DFT results

HBr/Ni(111), clean surface, molecularly adsorbed at 1.20 per nm² by rev-vdW-DF2 (remark: the same calculation in r2SCAN+rVV10 missed its lab check; at best metastable, as a reacted form is lower in r2SCAN+rVV10) → energy of adsorption, negative when adsorption is favorable -0.33 eV
rutile titanium dioxide, S_O by r2SCAN meta-GGA → distance between S and its nearest neighbor O in the +6 charge state 1.50 Å, magnitude of the S displacement from its lattice site for defect charge +6 1.63 Å, distance between S and its nearest neighbor Ti in the 0 charge state 2.24 Å, magnitude of the S displacement from its lattice site for defect charge 0 0.29 Å
a shorted capacitor of wurtzite Al0.67Sc0.33N (0001) between Ti-ended TiN(111) electrodes, 8 cation planes thick, ordered alloy with zigzag chains of the rarer cation, rock-salt TiN strained to fit the film, abrupt single-domain model, with 2/3 N added for each outermost cation at its top interface by PBEsol on r²SCAN+rVV10 geometries (remark: not checked against measurements; the electrode is strained by up to 5.6%; an electrode reconstructed) → difference in electron barrier height averaged over both contacts (upward minus downward polarisation) -0.55 eV, energy difference between polarization states (up minus down) -1.88 J m⁻²
amorphous Si₃N₄ with 4.3 NH₂ and 4.3 NH per 100 Å² of surface, reaction Mo(CO)6 → Mo(CO)5* + CO at a full inhibitor layer of benzenethiol (bound by PhSH + NH2* → C6H5S* + NH3; 3.4 per nm²), less one molecule per cell,, 1.16 nm² surface unit cell by r²SCAN+rVV10 (remark: an unconfirmed saddle; one patch of a glass that a learned potential made; the slab has a lower form) → transition-state Bader charge of the reacting N atom -1.59 e, transition-state Bader charge of the reacting Mo atom 1.46 e, transition-state Bader charge of the reacting C atom 1.09 e
the reaction Al(CH3CH(CH2)CH3)2I* → Al(CH3CH(CH2)CH3)I* + CH3CH(CH2)CH3* on Al-terminated γ-TiAl(110) by harmonic transition-state theory on optB88-vdW//rev-vdW-DF2 (remark: the same calculation in rev-vdW-DF2 missed its lab check on barriers) → log10(k_f/s⁻¹) at 200 °C 12.4, log10(k_f/s⁻¹) at 300 °C 12.4, log10(k_f/s⁻¹) at 400 °C 12.4, log10 of the site-normalized backward rate constant in s⁻¹ at unit coverages, 300 °C 9.7, log10 of the fraction of gas-phase collisions with the surface that lead to reaction at 300 °C 0.0
gaseous SiF(SH)⁺, doublet, cation of: fluoro(sulfanyl)silicon by ωB97X-D3(BJ) → harmonic wavenumber of normal mode 1 of 6 in order of increasing frequency 214 1/cm, harmonic wavenumber of normal mode 2 of 6 in order of increasing frequency 322 1/cm, harmonic wavenumber of normal mode 3 of 6 in order of increasing frequency 554 1/cm, harmonic wavenumber of normal mode 4 of 6 in order of increasing frequency 798 1/cm, harmonic wavenumber of normal mode 5 of 6 in order of increasing frequency 1019 1/cm, harmonic wavenumber of normal mode 6 of 6 in order of increasing frequency 2684 1/cm
amorphous InGaZnO4 (cooled at 3 K/ps), O atom (bonded to 1 In, 1 Ga and 1 Zn; 2.45 Å from the defect) at interstitial H (charge -1; as H on metal; nearest metals Ga at 1.6 Å, Zn at 1.8 Å, Zn at 2.5 Å, Ga at 2.6 Å and Zn at 2.7 Å) by r2SCAN meta-GGA (remark: such values missed their lab check; a learned potential made the glass; usually not the lowest form at this charge) → electric quadrupole coupling constant C_Q of the O-17 nucleus 5.63 MHz, electric field gradient asymmetry parameter 0.15
[In(H₂O)₆]³⁺(aq) + HO₂⁻(aq) ⇌ [In(HO₂)(H₂O)₅]²⁺(aq) + H₂O, ligand, in any protonation state: peroxide by LC-ωPBE-D3(BJ)/SMD//B3LYP-D4 with no outer waters (remark: the same calculation in ωB97M-V/SMD missed its lab check; the method's mean absolute error on like measurements is 8.8 log units) → common logarithm of the equilibrium binding constant at 25 °C 17.0
Mo/o-Hf₀.₅Zr₀.₅O₂/Mo stack in short circuit ((001)-oriented Pca2_1 film, (110)-oriented metal), 8 cation planes thick, ordered alloy, bcc Mo strained to fit the film, single domain, polarization counted from cubic fluorite, with Si in place of all the outermost cations at its top interface, at the bottom electrode by r²SCAN+rVV10 (remark: this method missed its lab check; an interface reacted; includes any change in the interface's bonding) → change in electron Schottky barrier height on polarization reversal (P away from minus toward the electrode) 0.05 eV, n-type Schottky barrier shift for P away from the electrode relative to P toward it, rescaled to a thick ferroelectric layer 0.05 eV, λ_eff of the electrode/film interface 0.004 Å
gaseous Si(OH)2(OMe)2, name: dihydroxydimethoxysilane by binary-encounter-Bethe (BEB) theory on Hartree-Fock orbitals with an ωB97M-V threshold (remark: not checked against measurements) → maximum total electron-impact ionization cross section 13.9 Å², electron energy at the ionization cross section maximum 90 eV
the gas-phase dissociative electron attachment e⁻ + GeHMe → GeMe + H⁻ by ωB97M-V//ωB97X-D3(BJ) (remark: not checked against measurements) → reaction threshold energy from thermochemistry at 0 K 2.12 eV
bare (110) face of RuAl, surface Ru atom (bonded to H, 6 Al and 4 Ru; level with the adsorbate-free surface's top heavy atom; one of 2 alike) beside intact adsorbed HNEt2, adsorbed at a surface density of 1.00 × 10¹⁴ per cm² by RPBE ΔSCF on r²SCAN+rVV10 geometries (remark: its lab check passed, but had no case like this; its calibration, in a metal, may not carry over) → Fermi-referenced Ru 3d5/2 XPS binding energy calibrated to a single measured peak 278.58 eV
the aqueous equilibrium [In(NH3)(H2O)5]³⁺ ⇌ [In(NH3)(OH)(H2O)4]²⁺ + H⁺ by LC-ωPBE-D3(BJ)/SMD//B3LYP-D4 with no outer waters and a literature proton hydration energy (remark: the same calculation in ωB97M-V/SMD missed its lab check; the method's mean absolute error on like measurements is 4.1 log units) → negative base-10 logarithm of the acid dissociation constant at 25 °C 2.1
regular Si atom (as a self-trapping site) near the interface of HfO2/SiO2 on Si0.75Ge0.25(001) strained to Si, 0.9 Å into the amorphous SiO2 from interface 3, the second interface of SiO2 with HfO2, at a site bonded to 4 O by HSE06 hybrid DFT (remark: one site in one model) → total spin magnetic moment (q = 0) 0.00 Bohr magnetons
substitutional In at the Cu site 3.5 Å below the Al-terminated θ-CuAl₂(001) surface by r²SCAN+rVV10 on rescaled rev-vdW-DF2 geometries (remark: the same calculation in rev-vdW-DF2 missed its lab check on pure metals) → reaction energy of In-for-Cu substitution by InH₃ gas, with 3/2 H₂(g) and solid Cu as by-products 0.12 eV
amorphous mixed oxide of indium, gallium and zinc in the atomic proportions 1:1:4, Zn atom (with a share of the trapped electrons; neighbours O at 1.97, 2.02 and 2.14 Å; nearest metal Zn at 2.55 Å; 1.67 Å from the defect) at an O vacancy (charge 0; the missing O was bonded to 4 Zn; nearest metals Zn at 1.7 Å, Zn at 1.9 Å, Zn at 1.9 Å, Zn at 3.0 Å and In at 3.4 Å) by r2SCAN meta-GGA (remark: a learned potential made the glass) → increase in s-electron count within the atomic sphere relative to the same atom without the defect 0.04
3C-gallium phosphide, v_Ga, charge -3, atom: P with 3 Ga at 2.31 to 2.32 Å, 2.1 Å from the defect by r²SCAN ΔSCF (remark: such values missed their lab check, which had only other elements) → change in phosphorus 2p binding energy from its perfect-crystal value -1.65 eV, initial-state P 2p binding-energy shift with respect to the pristine crystal -1.65 eV, final-state term of the P 2p CLS (referenced to the defect-free bulk) 0.00 eV
the reaction SiF2* → SiF* + F* on Si-terminated Mo5Si3(110) by r²SCAN+rVV10//rev-vdW-DF2 (remark: not checked against measurements) → reaction energy relative to isolated adsorbed species, without coadsorbate interactions 0.52 eV
PCl₃ adsorbate on a fluorinated α-Al₂O₃(0001) slab, 15.3 bridging F atoms/nm², molecularly adsorbed at 0.73 per nm² by r²SCAN+rVV10 → smallest interatomic distance between non-bonded adsorbate Cl and surface F atoms 3.31 Å, largest change in P–Cl bond distance upon adsorption 0.003 Å
tungsten substituting for gallium near the interface of amorphous Al₂O₃ on amorphous InGa₃Zn₂O₈, within non-crystalline InGa₃Zn₂O₈, 6.3 Å from interface no. 1 by HSE06 hybrid DFT (remark: one site in one model; one charge is only metastable; the glass itself may hold the carrier; this method missed its lab check) → thermodynamic charge-state transition energy (+2/+1) measured from the valence band top of amorphous InGa₃Zn₂O₈ 3.13 eV
a-Si:H with C_H = 10 at.% (simulation cell: H₁₂Si₁₀₈), reaction Si-H + H2 → Si-H + H2 of one molecule with one Si-H bond, at one 1.5 Å bond picked for a low transition state, with the attacked Si bonded to 1 H and 3 Si, and the leaving H to 1 Si by PBE0-D3(BJ) on r²SCAN+rVV10 geometries (remark: barely checked against measurements; a learned potential made the glass; other bonds change too; probably about 0.2 eV too low, to judge by coupled cluster on molecules; the highest of 2 saddles; a higher saddle may lie on the way) → reaction barrier measured from the molecule's most stable state beside the bond 0.81 eV
tetragonal Ru₂Al₃ intermetallic (I4/mmm, no. 139), randomly distributed Al vacancies, 10% of Al sites, equivalent to 6.0 per 100 total lattice sites by DFT (PBEsol) → typical nearest-neighbour Ru–Ru separation 2.95 Å, typical separation of Ru from its nearest Al neighbour 2.49 Å, typical nearest-neighbour Al–Al separation 2.67 Å
gaseous HfEt(NMe2)2, name: bis(dimethylamido)(ethyl)hafnium by ωB97X-D3(BJ) → center-to-ligand Hf-C separation 2.240 Å, center-to-ligand Hf-N separation 2.031 Å, minimum C-Hf-N angle 115 degrees, largest ∠C–Hf–N 122 degrees, N–Hf–N valence angle 123 degrees
B + I dissociation channel of the isolated BI molecule by ωB97M-V//ωB97X-D3(BJ) (remark: not checked against measurements) → energy required to break the bond at T = 0 K 3.35 eV
gas-phase dissociative ionization e⁻ + InMe(iBu) → In(iBu)⁺ + CH3 + 2 e⁻ by r²SCAN-D4//ωB97X-D3(BJ) (remark: not checked against measurements) → reaction threshold energy from thermochemistry at 0 K 7.77 eV
aqueous cleavage of the Si-Si bond of Si(SiH3)(NH2)(OH)-SiH3 (a cluster model of silicon with nitrogen) by water, 3 additional explicit water molecules, pure water, associative mechanism by PBE0-D3(BJ)/SMD//B3LYP-D4 (remark: this method missed its lab check; the change with temperature is unreliable) → lg(k/s⁻¹) per bond from Eyring theory in pure H2O at 80 °C 1.9, lg(k/s⁻¹) per bond from Eyring theory in pure H2O at 160 °C 2.3
free-standing (001) slab of polar orthorhombic (Pca21) ZrO₂ with 6 cation layers, bulk P ∥ c, 1 HF/face taken up in a 27 Å² cell, P+ and P− faces as cut by one-shot HSE06 on r²SCAN+rVV10 orbitals and geometries (remark: not checked against measurements; the film left that phase as it relaxed, and what it became depends on the search; rough, as the bare film leaves this phase) → binding energy per adsorbed HF relative to the pristine film (negative for favorable binding) -2.459 eV
gaseous MoO(NH2)4 by PBE0-D3(BJ) → r(Mo-O) between the central atom and the ligand 1.672 Å, shortest Mo-N distance, centre to ligand 1.961 Å, d_max(Mo-N), center to ligand 1.980 Å, intrinsic atomic orbital partial charge on the central molybdenum 1.73 e, q(Mo) of the central atom from Bader analysis 2.63 e
amorphous mixed oxide of indium, gallium and zinc in the atomic proportions 4:1:1, In atom (bonded to 5 O; 2.75 Å from the defect) at an O vacancy holding one H (charge +1; as H on metal; the missing O was bonded to 4 In; nearest metals In at 2.0 Å, In at 2.1 Å, In at 2.2 Å, In at 2.8 Å and In at 3.7 Å) by r2SCAN meta-GGA (remark: not checked against measurements; a learned potential made the glass; without the cell's charged background, about 0.2 eV higher per unit of positive charge; with the core hole its sign may differ) → In 1s binding energy shift in the initial-state approximation, relative to the In mean in the pristine film 0.50 eV, In 1s binding energy shift in the initial-state approximation, relative to the same atom without the defect 0.64 eV
the gas-phase dissociative ionization e⁻ + GeH2(SiH3) → GeH(SiH3)⁺ (rearranged) + H + 2 e⁻ by ωB97M-V//ωB97X-D3(BJ) (remark: not checked against measurements) → reaction threshold energy from thermochemistry at 0 K 10.41 eV
an interstitial O2 molecule in amorphous Ga-Zn oxide (Ga:Zn = 1:5), at a site beside a void where it rests at charge 0 as a triplet O2 molecule, with O bonded to Zn at 2.40 Å, and O bonded to no metal, Fermi level at the conduction band minimum, against O2 gas by r2SCAN meta-GGA (remark: a learned potential made the glass; not checked against measurements, and a related check on crystals missed; without dispersion; one site in one model) → energy of formation for charge state 0 0.38 eV, energy of formation for charge state -1 -0.40 eV, energy of formation for charge state -2 -0.86 eV
reaction RhCp(CO)2(g) + 5/4 O2(g) → Rh(s) + 3/4 CpH(g) + CO2(g) + 9/4 CO(g) + 1/4 H2O(g) by r²SCAN+rVV10//rev-vdW-DF2 (remark: this method missed its lab check, putting depositions too far uphill) → electronic energy change of the reaction, ΔE -3.35 eV, reaction free energy ΔG(T = 200 °C, p_i = 1 bar for each gas) -4.77 eV, reaction free energy ΔG(T = 300 °C, p_i = 1 bar for each gas) -5.04 eV, reaction free energy ΔG(T = 400 °C, p_i = 1 bar for each gas) -5.31 eV